First-principles data

Formula & Space group & Case & Theory & Remark & Result \\
\hline
4H-SiC & - & Si-site Mg next to Si-site vanadium, 4H polytype, charge +1, Cs symmetry, local vibrational mode: the 3rd highest of 4, mostly of atoms other than the defect's Mg, in a phonon gap & PBEsol at r²SCAN's lattice & its lab check passed, but had no case like this & wave number within the harmonic approximation 642 cm^-1 \\
otherwise H-covered Ge(110) & - & gain peak (mostly the symmetric B-H stretch of BH2 bonded to two Ge) in the infrared difference spectrum (after less before, reacting groups only, field normal to the surface, 20 cm-1 line width) of the step B2H6(g) → BH3* + BH3(g) (at two bonded surface atoms (bare Ge and bare Ge)), 1.4 nm² cell & r²SCAN+rVV10 & the product may have lower forms & wave number (harmonic) 2538 cm^-1 \\
amorphous SiO2 surface with 4.1 OH groups per nm² & - & band of the wag of CH2 bonded to C and N (mixed with the umbrella of CH3 bonded to C; 2 modes per cell) at the reacting site after the step O-H* + SiMe3(NEt2) → O-SiMe2(NEt2)* + CH4, cell covering 1.5 square nanometres & r²SCAN+rVV10 & such values missed their lab check in r2SCAN+rVV10; one small patch, and a learned potential made the glass; the product may have lower forms & harmonic freq. (intensity-weighted avg.) 1399 cm^-1 \\
amorphous Si3N4 with 4.3 NH2 and 4.3 NH per nm² & - & band of the Hf-Cl stretch of Cl bonded to Hf (mixed with the Hf-N stretch of NH2 bonded to Hf and Si; one mode per cell) at the reacting site after the step N-H* + HfCl4 → N-HfCl3* + HCl, 1.2 nm² cell & rev-vdW-DF2 & such values missed their lab check in r2SCAN+rVV10; one small patch, and a learned potential made the glass; the product may have lower forms; less sure, as it couples to atoms that were held & wave number (harmonic) 363 cm^-1 \\
pristine Si(001)(2×1) & - & band of the Si-H stretch of SiH3 bonded to C (the lower in wavenumber of 2 such; 2 modes per cell) at the reacting site after the step SiH4(g) → SiH3* + H* (at the two atoms of one dimer (bare Si and bare C)), cell covering 2.4 square nanometres & rev-vdW-DF2 & another conformer than in r2SCAN+rVV10; the product may have lower forms & harmonic freq. (intensity-weighted avg.) 2115 cm^-1 \\
Ru(0001), with a quarter layer of O in hcp hollows (2×2) & - & band of the antisymmetric C-H stretch of CH3 bonded to three Ru (one mode per cell) at the reacting site after the step AlMe3 → AlMe2* + Me*, 1.0 nm² cell & rev-vdW-DF2 & such values missed their lab check in r2SCAN+rVV10; the product may have lower forms & wave number (harmonic) 2969 cm^-1 \\
ferroelectric orthorhombic HfO2 & - & Hf-site Mg next to O-site N, charge +3, at a 3-fold site of O, C1 symmetry, local vibrational mode: the 3rd highest of 3 & PBEsol at r²SCAN's lattice & its lab check passed, but had no case like this & wave number within the harmonic approximation 835 cm^-1 \\
MgO & Fm-3m & B on Mg's site next to B on Mg's site, charge +2, Ci symmetry, local vibrational mode: the 5th highest of 8, mostly of atoms other than the defect's B and B & r²SCAN & its lab check passed, but had no case like this & wave number within the harmonic approximation 868 cm^-1; harmonic vibrational wavenumber after ¹¹B → ¹⁰B substitution at both B sites of the defect 870 cm^-1 \\
amorphous InGaZnO4 surface with 6.9 OH groups per nm² & - & band of the symmetric Si-O stretch of O bonded to C and Si (mixed with the O-C stretch of CH2 bonded to C and O; Ga-O stretch of O bonded to Ga and Si; one mode per cell) at the reacting site after the step O-H* + Si(OEt)4 → O-Si(OEt)3* + EtOH, cell covering 1.2 square nanometres & rev-vdW-DF2 & such values missed their lab check in r2SCAN+rVV10; one small patch, and a learned potential made the glass; the product may have lower forms & wave number (harmonic) 682 cm^-1 \\
bare Ir(111) & - & band of the symmetric Si-F stretch of F bonded to Si (one mode per cell) at the reacting site before the step F* + SiF3* → SiF4 (earlier: SiF4 dissociates at its bond to F), 1.0 nm² cell & r²SCAN+rVV10 & such values missed their lab check in r2SCAN+rVV10 & wave number (harmonic) 807 cm^-1 \\
bare Mo(110) & - & band of the rock of CH3 bonded to three Mo (the higher in wavenumber of 2 such; one mode per cell) at the reacting site after the step Pt(MeCp)Me3 → Pt(MeCp)Me2* + Me*, 1.1 nm² cell & r²SCAN+rVV10 & such values missed their lab check in r2SCAN+rVV10; other bonds also changed, which the equation doesn't show; the product may have lower forms & wave number (harmonic) 676 cm^-1; vibrational wavenumber in the harmonic approximation with hydrogen exchanged for deuterium 503 cm^-1 \\
GaN & - & Ga-site B next to Ga-site Li, charge -1, C1 symmetry, local vibrational mode: the 9th highest of 9, in a phonon gap & r²SCAN & its lab check passed, but had no case like this & wave number within the harmonic approximation 365 cm^-1; harmonic wavenumber ν̃ after ¹¹B → ¹⁰B isotope substitution of the defect boron atom 366 cm^-1; vibrational frequency in the harmonic approximation with lithium-6 rather than lithium-7 in the defect centre 371 cm^-1; mode wavenumber in the harmonic approximation (one N 1.60 Å from the defect's B labelled as ¹⁵N rather than ¹⁴N) 360 cm^-1 \\
(-111) facet of monoclinic ZrO2 hydroxylated to 4.5 bridging OH sites per nm² & - & band of the torsion of OH bonded to Zr (mixed with the bend of OH bonded to Hf and Zr; one mode per cell) at the reacting site after the step O-HfCl3* + H2O → O-HfCl2(OH)* + HCl (earlier: HfCl4 binds at O-H and loses Cl as HCl), cell covering 1.3 square nanometres & rev-vdW-DF2 & such values missed their lab check in r2SCAN+rVV10; the product may have lower forms & wave number (harmonic) 561 cm^-1 \\
zinc-blende ZnS(110) with 1 ML of H2S (one per surface Zn), one-third dissociated into SH and H & - & band of the rock of CH3 bonded to Si (mixed with the antisymmetric Si-C stretch of CH3 bonded to Si; the 2nd highest in wavenumber of 3 such; 2 modes per cell) at the reacting site after the step S-H* + SiMe3(NMe2) → S-SiMe3* + HNMe2, cell covering 1.2 square nanometres & GGA-PBEsol & the product may have lower forms & harmonic freq. (intensity-weighted avg.) 751 cm^-1 \\
Si0.5Ge0.5(100) dimer row with OH on Si and H on Ge in every dimer, alternating side to side & - & band of the symmetric Si-C stretch of CH3 bonded to Si (mixed with the symmetric Si-O stretch of O bonded to two Si; the higher in wavenumber of 2 such; one mode per cell) at the reacting site after the step O-H* + SiMe3(NMe2) → O-SiMe3* + HNMe2, cell covering 1.2 square nanometres & r²SCAN+rVV10 & one random arrangement of the alloy; the product may have lower forms & wave number (harmonic) 661 cm^-1 \\
bare hexagonal-structure La2O3(0001) slab & - & band of the symmetric Mo-O stretch of O bonded to La and Mo (one mode per cell) at the reacting site after the step MoO2Cl2 → MoO2Cl* + Cl*, cell covering 1.2 square nanometres & r²SCAN+rVV10 & such values missed their lab check in r2SCAN+rVV10; the product may have lower forms & wave number (harmonic) 877 cm^-1 \\
InP & - & In-site Be next to a P-on-In antisite defect, charge -1, Cs symmetry, local vibrational mode: the 2nd highest of 13 found about its light atoms & RPBE at r²SCAN's lattice & further local modes may be missing; the cell may be too small & harmonic vibrational frequency (64-site supercell, single k-point) 488 cm^-1 \\
C-type Y2O3 & - & Y-site Al next to the O self-interstitial, charge -2, C1 symmetry, local vibrational mode: the highest of 5, shared by the defect's O and Al & HSE06 at r²SCAN's lattice & its lab check passed, but had no case like this & wave number within the harmonic approximation 789 cm^-1 \\
hydroxylated α-Al2O3(1-102), with 4.1 terminal OH and 4.1 bridging OH per nm² & - & band of the O-H stretch of hydrogen-bonded OH bonded to three Al (the lower in wavenumber of 2 such; one mode per cell) at the reacting site after the step O-H* + HfCl4 → O-HfCl3* + HCl, 1.2 nm² cell & r²SCAN+rVV10 & such values missed their lab check in r2SCAN+rVV10; the product may have lower forms & wave number (harmonic) 2707 cm^-1; vibrational wavenumber in the harmonic approximation with hydrogen exchanged for deuterium 1980 cm^-1 \\